First-principles data

cubic strontium titanate by PBE+U (remark: doubtful: it includes the strain energy of another functional's geometry) -> ΔE relative to Amm2 -1.47 meV/atom
Ni3PtCo3Fe (P-4m2) by EAM (force field) (remark: without LO-TO splitting) -> ω_max(Γ) 306 cm^-1
SnPdCuAg (Pm) by r²SCAN -> shortest Cu–neighbor distance in the first coordination shell 2.735 Å, longest Cu bond length in the first coordination shell 3.037 Å
TaRuRhAl (P4mm) by GGA-PBEsol -> V/N 14.4 Å³/atom
Ni7CoSi4 (P-3m1), at p = 10 GPa by GFN1-xTB (tight binding) -> V/N 11.3 Å³/atom
Ge2SiC (P-4m2) by LAK -> V/N 16.9 Å³/atom
silicon carbide (SiC) (I-4m2), (001)-plane biaxial strain: +1% by GGA-PBEsol -> mean density of states in a window of roughly ±0.2 eV centred on E_F 0.233 states/eV per atom, mean in-plane normal stress in the tension-positive convention 2.422 GPa
Zr3HfO8 (P-4m2), (001)-plane biaxial strain: -1.6% by SevenNet-0 (machine-learned potential) -> energy difference ΔE with respect to the unstrained lattice 9.492 meV/atom, mean in-plane normal stress in the tension-positive convention -8.251 GPa
ZnK4P2 (C2221), under biaxial strain of +4.5% in the (001) plane, other dimensions fixed by r²SCAN -> CBM effective mass 0.27 m0
InAu2Tb (Fm-3m) by GGA-PBEsol -> E_f -0.71 eV atom⁻¹
GaInSb2 (P3m1), (0001)-plane biaxial strain: -1% by GGA-PBEsol (remark: without LO-TO splitting) -> ω_max(Γ) 211 cm^-1
MnSb (Cmcm) by GGA-PBE -> mean density of states in a window of roughly ±0.4 eV centred on E_F 0.811 states/eV per atom, largest on-site spin moment 2.611 μ_B; vs measured: MnSb (NiAs type, P63/mmc): ordered moment 3.3 μB (powder, for Mn, 293 K, magnetic form factor extrapolated to zero scattering vector, neutron diffraction)